Simulation summary

Sr2ZrSnO6 [P4/mcc] was studied in PBE, where its density ρ equals 5.732 g/cm3, its mean nearest-neighbour distance equals 2.194 Å, its a-axis lattice constant equals 5.769 Å and its c-axis length equals 8.375 Å. SmMn₂Si₂ [I4/mmm, no. 139] ((001)-plane biaxial strain: -3%) was studied in r2SCAN, where its calculated energy band gap equals 0.0 eV. Within PBEsol, MgZnPI [P3m1, no. 156] ((0001)-plane biaxial strain: +0.8%) is found to have a V/N of 28 A^3/atom. anatase-type zirconium dioxide [I4₁/amd, no. 141] was studied in rigid-ion Morse (force field), where its ΔE vs. fluorite phase equals 30.47 meV per atom. Within SevenNet-l3i5 (machine-learned potential), HfTaC [P3m1, no. 156] (using the TiTaC cell parameters) is found to have an elastic stiffness c44 of 76.92 GPa, a Poisson's ratio (Hill) of 0.355, a polycrystalline longitudinal sound velocity of 4.990 km s⁻¹, a vt (polycrystal) of 2.365 km s⁻¹ and a Debye temperature from elastic constants of 331.0 K. Within PET-OMAD-S (machine-learned potential), TaZr₂TiSi₈ [Amm2, no. 38] is found to have a G_VRH of 91.76 GPa, a VRH-averaged elastic modulus E of 225.3 GPa, a Poisson's ratio (Hill) of 0.227, a polycrystalline longitudinal sound velocity of 6.713 km s⁻¹, a vt (polycrystal) of 3.988 km s⁻¹ and a Debye temperature from elastic constants of 530.1 K. LaBiFe2O6 [R3] (no spin) was studied in r2SCAN, where its a-axis lattice constant equals 5.420 Å, its c-axis length equals 13.03 Å, its density ρ equals 8.352 g/cm3 and its mean nearest-neighbour distance equals 2.019 Å. ThOs₂Si₂ [I4/mmm, no. 139] (+3% [001] uniaxial strain) was studied in LDA, where its calculated energy band gap equals 0.0 eV. In₂Al₂PBi₃ [Pmm2, no. 25] ((010)-plane biaxial strain: -1.2%) was studied in MACE-MPA-0 (machine-learned potential), where its strain energy per atom equals 1.851 meV per atom and its average in-plane stress (tensile positive) equals -0.768 GPa. Within HSE06@PBE, CdMgSSe [P3m1] (+0.75% biaxial strain in the (0001) plane) is found to have a calculated energy band gap of 2.5 eV. A sheet of BiSbS3 (+2.4% biaxial strain in its plane) was studied in PBE (remark: doubtful), where its ionization potential equals 6.1 eV. Within MACE-MPA-0 (machine-learned potential), BAlPSb [P3m1, no. 156] is found to have an enthalpy of formation of -0.1 eV per atom.